{"formula": "isolated neutral Co–As atom pair", "case": "lowest electronic state found, spin-unrestricted", "xc": "scalar-relativistic r2SCAN", "excess of α over β electrons at an interatomic distance of 0.25 Å": 2, "excess of α over β electrons at an interatomic distance of 0.3 Å": 2, "excess of α over β electrons at an interatomic distance of 0.35 Å": 2, "excess of α over β electrons at an interatomic distance of 0.4 Å": 2, "excess of α over β electrons at an interatomic distance of 0.45 Å": 2, "excess of α over β electrons at an interatomic distance of 0.5 Å": 2}
{"formula": "isolated neutral Y–Hf atom pair", "case": "lowest electronic state found, spin-unrestricted", "xc": "scalar-relativistic Hartree-Fock", "remark": "unlike r2SCAN's", "excess of α over β electrons at an interatomic distance of 1 Å": 3, "excess of α over β electrons at an interatomic distance of 1.4 Å": 5, "excess of α over β electrons at an interatomic distance of 1.5 Å": 5, "excess of α over β electrons at an interatomic distance of 1.6 Å": 5, "excess of α over β electrons at an interatomic distance of 2.2 Å": 3}
{"formula": "isolated neutral Nb–In atom pair", "case": "lowest electronic state found, spin-unrestricted", "xc": "scalar-relativistic r2SCAN", "excess of α over β electrons at an interatomic distance of 1 Å": 2, "excess of α over β electrons at an interatomic distance of 1.1 Å": 2, "excess of α over β electrons at an interatomic distance of 1.2 Å": 2, "excess of α over β electrons at an interatomic distance of 1.3 Å": 2, "excess of α over β electrons at an interatomic distance of 1.4 Å": 2, "excess of α over β electrons at an interatomic distance of 1.5 Å": 2}
{"formula": "isolated neutral C–Au atom pair", "case": "lowest electronic state found, spin-unrestricted", "xc": "scalar-relativistic ωB97M-V", "remark": "unlike r2SCAN's", "excess of α over β electrons at an interatomic distance of 0.5 Å": 1}
{"formula": "isolated neutral As–Cd atom pair", "case": "lowest electronic state found, spin-unrestricted", "xc": "scalar-relativistic ωB97M-V", "remark": "unlike r2SCAN's", "excess of α over β electrons at an interatomic distance of 0.35 Å": 3}
{"formula": "isolated neutral V–Ga atom pair", "case": "lowest electronic state found, spin-unrestricted", "xc": "scalar-relativistic LDA", "remark": "unlike r2SCAN's", "excess of α over β electrons at an interatomic distance of 0.25 Å": 0.00, "excess of α over β electrons at an interatomic distance of 1.6 Å": 2}
{"formula": "isolated neutral Cd–Au atom pair", "case": "lowest electronic state found, spin-unrestricted", "xc": "scalar-relativistic ωB97M-V", "remark": "unlike r2SCAN's", "excess of α over β electrons at an interatomic distance of 0.5 Å": 3, "excess of α over β electrons at an interatomic distance of 1 Å": 1}
{"formula": "an isolated pair of neutral Zn and Rh atoms", "case": "lowest electronic state found, spin-unrestricted", "xc": "scalar-relativistic r2SCAN", "excess of α over β electrons at an interatomic distance of 1.3 Å": 1, "excess of α over β electrons at an interatomic distance of 1.4 Å": 1, "excess of α over β electrons at an interatomic distance of 1.5 Å": 1, "excess of α over β electrons at an interatomic distance of 1.6 Å": 1, "excess of α over β electrons at an interatomic distance of 1.8 Å": 1, "excess of α over β electrons at an interatomic distance of 2 Å": 1}
{"formula": "an isolated pair of neutral N and Ir atoms", "case": "lowest electronic state found, spin-unrestricted", "xc": "scalar-relativistic Hartree-Fock", "remark": "unlike r2SCAN's", "excess of α over β electrons at an interatomic distance of 0.7 Å": 2}
{"formula": "isolated neutral Cr–Se atom pair", "case": "lowest electronic state found, spin-unrestricted", "xc": "scalar-relativistic ωB97M-V", "remark": "unlike r2SCAN's", "excess of α over β electrons at an interatomic distance of 0.7 Å": 0.00, "excess of α over β electrons at an interatomic distance of 1 Å": 2, "excess of α over β electrons at an interatomic distance of 1.5 Å": 2, "excess of α over β electrons at an interatomic distance of 1.6 Å": 2}
{"formula": "isolated neutral B–Ne atom pair", "case": "lowest electronic state found, spin-unrestricted", "xc": "scalar-relativistic r2SCAN", "excess of α over β electrons at an interatomic distance of 0.05 Å": 3, "excess of α over β electrons at an interatomic distance of 0.07 Å": 1, "excess of α over β electrons at an interatomic distance of 0.1 Å": 1, "excess of α over β electrons at an interatomic distance of 0.125 Å": 1, "excess of α over β electrons at an interatomic distance of 0.15 Å": 3, "excess of α over β electrons at an interatomic distance of 0.2 Å": 3}
{"formula": "isolated neutral N–Mn atom pair", "case": "lowest electronic state found, spin-unrestricted", "xc": "scalar-relativistic PBE0", "remark": "unlike r2SCAN's", "excess of α over β electrons at an interatomic distance of 0.5 Å": 0.00}
{"formula": "isolated neutral Tc–Ag atom pair", "case": "lowest electronic state found, spin-unrestricted", "xc": "scalar-relativistic Hartree-Fock", "remark": "unlike r2SCAN's", "excess of α over β electrons at an interatomic distance of 2.4 Å": 6}
{"formula": "an isolated pair of neutral Mo and La atoms", "case": "lowest electronic state found, spin-unrestricted", "xc": "scalar-relativistic r2SCAN", "excess of α over β electrons at an interatomic distance of 0.35 Å": 1, "excess of α over β electrons at an interatomic distance of 0.4 Å": 1, "excess of α over β electrons at an interatomic distance of 0.45 Å": 1, "excess of α over β electrons at an interatomic distance of 0.5 Å": 1, "excess of α over β electrons at an interatomic distance of 0.6 Å": 7, "excess of α over β electrons at an interatomic distance of 0.7 Å": 3}
{"formula": "isolated neutral Cl–Br atom pair", "case": "lowest electronic state found, spin-unrestricted", "xc": "scalar-relativistic r2SCAN", "excess of α over β electrons at an interatomic distance of 1.1 Å": 0.00, "excess of α over β electrons at an interatomic distance of 1.2 Å": 0.00, "excess of α over β electrons at an interatomic distance of 1.3 Å": 0.00, "excess of α over β electrons at an interatomic distance of 1.4 Å": 0.00, "excess of α over β electrons at an interatomic distance of 1.5 Å": 0.00, "excess of α over β electrons at an interatomic distance of 1.6 Å": 0.00}
{"formula": "an isolated pair of neutral Cd and Ta atoms", "case": "lowest electronic state found, spin-unrestricted", "xc": "scalar-relativistic r2SCAN", "excess of α over β electrons at an interatomic distance of 1.6 Å": 5, "excess of α over β electrons at an interatomic distance of 1.8 Å": 5, "excess of α over β electrons at an interatomic distance of 2 Å": 5, "excess of α over β electrons at an interatomic distance of 2.2 Å": 5, "excess of α over β electrons at an interatomic distance of 2.4 Å": 5, "excess of α over β electrons at an interatomic distance of 2.6 Å": 5}
{"formula": "isolated neutral Si–W atom pair", "case": "lowest electronic state found, spin-unrestricted", "xc": "scalar-relativistic PBE0", "remark": "unlike r2SCAN's", "excess of α over β electrons at an interatomic distance of 1 Å": 0.00}
{"formula": "isolated neutral I–Xe atom pair", "case": "lowest electronic state found, spin-unrestricted", "xc": "scalar-relativistic r2SCAN", "remark": "spin-contaminated, so the true ground state's may differ", "excess of α over β electrons at an interatomic distance of 0.6 Å": 1, "excess of α over β electrons at an interatomic distance of 0.9 Å": 1}
{"formula": "isolated neutral H–K atom pair", "case": "lowest electronic state found, spin-unrestricted", "xc": "scalar-relativistic PBE0", "remark": "unlike r2SCAN's", "excess of α over β electrons at an interatomic distance of 0.2 Å": 0.00, "excess of α over β electrons at an interatomic distance of 0.25 Å": 0.00}
{"formula": "isolated neutral P–Ba atom pair", "case": "lowest electronic state found, spin-unrestricted", "xc": "scalar-relativistic PBE0", "remark": "unlike r2SCAN's", "excess of α over β electrons at an interatomic distance of 0.25 Å": 5, "excess of α over β electrons at an interatomic distance of 1 Å": 1}
{"formula": "isolated neutral He–Sb atom pair", "case": "lowest electronic state found, spin-unrestricted", "xc": "scalar-relativistic r2SCAN", "excess of α over β electrons at an interatomic distance of 0.8 Å": 1, "excess of α over β electrons at an interatomic distance of 0.9 Å": 1, "excess of α over β electrons at an interatomic distance of 1 Å": 1, "excess of α over β electrons at an interatomic distance of 1.1 Å": 1, "excess of α over β electrons at an interatomic distance of 1.2 Å": 1, "excess of α over β electrons at an interatomic distance of 1.3 Å": 1}
{"formula": "an isolated pair of neutral Be and V atoms", "case": "lowest electronic state found, spin-unrestricted", "xc": "scalar-relativistic r2SCAN", "excess of α over β electrons at an interatomic distance of 2 Å": 5}
{"formula": "isolated neutral Te–Tl atom pair", "case": "lowest electronic state found, spin-unrestricted", "xc": "scalar-relativistic r2SCAN", "excess of α over β electrons at an interatomic distance of 1 Å": 1, "excess of α over β electrons at an interatomic distance of 1.1 Å": 1, "excess of α over β electrons at an interatomic distance of 1.2 Å": 1, "excess of α over β electrons at an interatomic distance of 1.3 Å": 1, "excess of α over β electrons at an interatomic distance of 1.4 Å": 1, "excess of α over β electrons at an interatomic distance of 1.5 Å": 1}
{"formula": "isolated neutral Rb–Pd atom pair", "case": "lowest electronic state found, spin-unrestricted", "xc": "scalar-relativistic PBE0", "remark": "unlike r2SCAN's", "excess of α over β electrons at an interatomic distance of 0.4 Å": 3}
{"formula": "isolated neutral Cl–Hf atom pair", "case": "lowest electronic state found, spin-unrestricted", "xc": "scalar-relativistic r2SCAN", "excess of α over β electrons at an interatomic distance of 0.7 Å": 1, "excess of α over β electrons at an interatomic distance of 0.8 Å": 1, "excess of α over β electrons at an interatomic distance of 0.9 Å": 1, "excess of α over β electrons at an interatomic distance of 1 Å": 1, "excess of α over β electrons at an interatomic distance of 1.1 Å": 3, "excess of α over β electrons at an interatomic distance of 1.2 Å": 3}
{"formula": "isolated neutral Ne–Zr atom pair", "case": "lowest electronic state found, spin-unrestricted", "xc": "scalar-relativistic LDA", "remark": "unlike r2SCAN's", "excess of α over β electrons at an interatomic distance of 1.1 Å": 2, "excess of α over β electrons at an interatomic distance of 1.2 Å": 2, "excess of α over β electrons at an interatomic distance of 1.3 Å": 2, "excess of α over β electrons at an interatomic distance of 1.4 Å": 2, "excess of α over β electrons at an interatomic distance of 1.5 Å": 2, "excess of α over β electrons at an interatomic distance of 2 Å": 2}
{"formula": "isolated neutral Mn–Te atom pair", "case": "lowest electronic state found, spin-unrestricted", "xc": "scalar-relativistic PBE0", "remark": "unlike r2SCAN's", "excess of α over β electrons at an interatomic distance of 0.35 Å": 3, "excess of α over β electrons at an interatomic distance of 1 Å": 1}
{"formula": "an isolated pair of neutral Ne and Cr atoms", "case": "lowest electronic state found, spin-unrestricted", "xc": "scalar-relativistic r2SCAN", "excess of α over β electrons at an interatomic distance of 1.6 Å": 6, "excess of α over β electrons at an interatomic distance of 1.8 Å": 6, "excess of α over β electrons at an interatomic distance of 2 Å": 6, "excess of α over β electrons at an interatomic distance of 2.2 Å": 6, "excess of α over β electrons at an interatomic distance of 2.4 Å": 6, "excess of α over β electrons at an interatomic distance of 2.6 Å": 6}
{"formula": "isolated neutral Cl–W atom pair", "case": "lowest electronic state found, spin-unrestricted", "xc": "scalar-relativistic MP2", "remark": "unlike r2SCAN's", "excess of α over β electrons at an interatomic distance of 0.8 Å": 1}
{"formula": "isolated neutral Br–Sr atom pair", "case": "lowest electronic state found, spin-unrestricted", "xc": "scalar-relativistic r2SCAN", "excess of α over β electrons at an interatomic distance of 2.2 Å": 1, "excess of α over β electrons at an interatomic distance of 2.4 Å": 1}
{"formula": "pair of neutral S atoms in vacuum", "case": "lowest electronic state found, spin-unrestricted", "xc": "scalar-relativistic PBE0", "remark": "unlike r2SCAN's", "excess of α over β electrons at an interatomic distance of 0.4 Å": 2, "excess of α over β electrons at an interatomic distance of 0.45 Å": 2, "excess of α over β electrons at an interatomic distance of 0.5 Å": 2, "excess of α over β electrons at an interatomic distance of 0.6 Å": 2, "excess of α over β electrons at an interatomic distance of 0.7 Å": 2}
{"formula": "isolated neutral Be–Ne atom pair", "case": "lowest electronic state found, spin-unrestricted", "xc": "scalar-relativistic r2SCAN", "excess of α over β electrons at an interatomic distance of 1.2 Å": 0.00, "excess of α over β electrons at an interatomic distance of 1.3 Å": 0.00, "excess of α over β electrons at an interatomic distance of 1.4 Å": 0.00, "excess of α over β electrons at an interatomic distance of 1.5 Å": 0.00, "excess of α over β electrons at an interatomic distance of 1.6 Å": 0.00, "excess of α over β electrons at an interatomic distance of 1.8 Å": 0.00}